We ran vdW-DF2 on monoclinic V6C5(110) surface (space group C2/m) (12.5 Å film) and found that its vacuum work function is 4.00 eV. We ran optPBE-vdW on Ta substituting for Ti (5-fold site) in Ti5P3 (space group P63/mcm) (1 in 20) (remark: doubtful: it includes the strain energy of another functional's geometry) and found that its energy of substitution is 0.81 eV. We ran PET-MAD-S 1.6 (machine-learned potential) on the (110) surface of Nb2V2C3 (space group C2/m) (8.7 Å film) and found that its γ_surf is 3.19 J m⁻². We ran HSE06 on TiCuGeSi(101) surface (space group P4/nmm) (10.0 Å film) and found that its vacuum work function is 5.09 eV. We ran r²SCAN on Cd3SeTe2 (space group P-4m2) and found that its a-axis lattice constant is 4.546 Å and its cell length c is 19.17 Å. We ran HSE06 on a Si_{O} center (next to 2 Nb and 1 Sc) in wolframite-type ScNbO4 (12.5% Si) and found that its a-axis lattice constant is 4.747 Å, its cell parameter along the b axis is 6.403 Å, its cell length c is 5.264 Å, its average nearest-neighbor distance at the 3-coordinate dopant site is 2.396 Å and its volume change per atom is 12.25 %. When a Co_{Ru} center in B2 RuAl (space group Pm-3m) (1 in 16) is calculated with r²SCAN, the electronic density of states near the Fermi level (within about 0.4 eV) is 0.732 states/eV per atom. When Sc substituting for Al in Co2AlSi2 (space group P-3m1) (1 in 9) is calculated with r2SCAN+rVV10, the energy of substitution is 0.57 eV. When Pt substituting for Ni (site 1 of 2) in Cs4CdNi3F12 (space group R-3m) (1 in 6) is calculated with r2SCAN+rVV10, the total spin magnetic moment of the cell is 8 μB and the largest single-site spin moment (m_max) is 1.747 μB. We ran PBEsol on a (11-20)-oriented film of MgCN2 (about 8 Å thick, with Cd for the outermost Mg) and found that its theoretical lowest direct band-gap energy E_dir is 2.835 eV. We ran HISS+SOC on Tl2HgSnTe4(100) surface (space group I-42m) (12.6 Å film) and found that its theoretical lowest direct band-gap energy E_dir is 1.135 eV. We ran PBEsol on the (100) surface of CsHO (space group Pnma) (4.4 Å film) and found that its conduction band minimum below the vacuum level is 0.86 eV. When a S_{N} center (site 3 of 4) in ordered Hf0.875Zr0.125N (space group P-1) (1 in 16) is calculated with r²SCAN, the a-axis lattice constant is 3.234 Å, the cell parameter along the b axis is 7.233 Å, the cell length c is 8.580 Å, the average nearest-neighbor distance at the 6-coordinate dopant site is 2.471 Å and the volume change per atom is 2.987 %. We ran PBEsol on LaAl2SnSi (space group Cmcm) (remark: doubtful: the cell and its end members may not have kept one structure) and found that its mixing energy relative to LaAl2Si2 and LaAl2Sn2 in the I4/mmm structure is 31.82 meV per atom. We ran PET-MAD-S 1.6 (machine-learned potential) on a neutral Sb_{Y} center (next to 1 Ge, 2 Sb and 3 Se) in Y6Ge2SbSe3 (space group P-1) (36-atom cell, from the pure elements) and found that its energy of formation is 3.31 eV. When Ca2CuFeO3Se (space group P4/nmm) is calculated with PBEsol+DMFT, the theoretical band gap is 1.35 eV. When a (001)-oriented film of Ba4InO (about 9 Å thick (on the ordered crystal's own axes), with Sr for the outermost Ba) is calculated with PBEsol, the vacuum work function is 2.36 eV. When L12-ordered CoPt3(111) surface (8.8 Å film) is calculated with MEAM (force field), the γ_surf is 1.86 J m⁻². We ran PBEsol+DMFT on Ba3FeN3 (space group P63/m) and found that its largest long-lived d-shell local moment in the paramagnetic state is 1.953 μB and its largest instantaneous d-electron local moment is 2.378 μB. We ran r²SCAN on AmCl3(0001) surface (space group P63/m) (4.1 Å film) (remark: doubtful: it includes the strain energy of another functional's geometry) and found that its γ_surf is 0.04 J m⁻². When Se substituting for S in Cu2ZnSiS2Te2 (space group Fmm2) (1 in 8) is calculated with LDA (remark: doubtful: it includes the strain energy of another functional's geometry), the energy of substitution is 0.42 eV. When a 2D form of TaMoSe4 (space group Pmma) (1 layer) is calculated with HSE06+D3(BJ), the theoretical band gap is 0.00 eV. When a (001)-oriented film of LaPd4Sn6 (about 10 Å thick (on the ordered crystal's own axes)) is calculated with r²SCAN, the vacuum work function is 4.52 eV. When MgMnIn4Se7S (space group Cm) is calculated with PBEsol, the cell volume per atom is 24.8 Å3/atom.